the reaction Rh(CH2CHCHCH2)(Cp)* → Rh(CH2CHCHCH2)* + (Cp)* on Rh(100) by harmonic transition-state theory on rev-vdW-DF2 (remark: this method missed its lab check on barriers; an adsorbate's ring lies on the surface, and has nearly left its metal; it probably has a faster way to split) => log10 of the forward rate constant in s⁻¹ at 200 °C 4.9, log10 of the forward rate constant in s⁻¹ at 300 °C 6.3, log10 of the forward rate constant in s⁻¹ at 400 °C 7.3
surface step Ru(CH2CHCHCH2)(CO)3* + O* → Ru(CO)3* + CH2CHCHCH2O* on an Ru(0001) slab carrying 10.1 preadsorbed O atoms per nm², 1.59 nm² of surface per periodic cell by harmonic transition-state theory on optB88-vdW//rev-vdW-DF2 (remark: the same calculation in rev-vdW-DF2 missed its lab check on clean surfaces' barriers; a ligand is bound by another atom than usual; the barrier may be too low, as DFT didn't follow the whole path; a lower path may have been missed; only an estimate, as no saddle converged; may be too fast, as any rise to the separated fragments isn't counted) => base-10 logarithm of the per-site forward rate constant in s⁻¹ at 200 °C and unit coverages -7.7, base-10 logarithm of the per-site forward rate constant in s⁻¹ at 300 °C and unit coverages -3.7, base-10 logarithm of the per-site forward rate constant in s⁻¹ at 400 °C and unit coverages -0.8
reaction Ir(EtCp)(cod)* → Ir(cod)* + (EtCp)* on Ir(111) precovered with 5.6 CO per nm², 1.61 nm² cell, cod: 1,5-cyclooctadiene by harmonic transition-state theory on RPBE//rev-vdW-DF2 (remark: the barrier may be too high, as the path starts above the reactants' lowest state; DFT didn't follow the whole path; may be too fast, as any rise to the separated fragments isn't counted; the reactant is unbound in this method, so this means little) => log10 of the forward rate constant in s⁻¹ at 200 °C -7.0, log10 of the forward rate constant in s⁻¹ at 300 °C -3.6, log10 of the forward rate constant in s⁻¹ at 400 °C -1.3
the reaction Mo(PhEt)2* → Mo(cyclo[C(CHCH3)CHCHCHCHCH])(PhEt)* + H* on Mo(110) precovered with 4.6 NH per nm², 1.75 nm² cell, PhEt: ethylbenzene by harmonic transition-state theory on rev-vdW-DF2 (remark: this method missed its lab check on clean surfaces' barriers; the barrier may be far too high, as the path may not begin at the reactant's lowest pose; may be too fast, as any rise to the separated fragments isn't counted) => log10 of the forward rate constant in s⁻¹ at 200 °C 10.2, log10 of the forward rate constant in s⁻¹ at 300 °C 10.8, log10 of the forward rate constant in s⁻¹ at 400 °C 11.2